Simulation summary

compound & space group & functional & magnetization M [μB per atom] \\
\hline
Mn$_{2}$AlB$_{2}$ MAB phase & Cmmm, #65 & PBEsol+SOC & 0.16 \\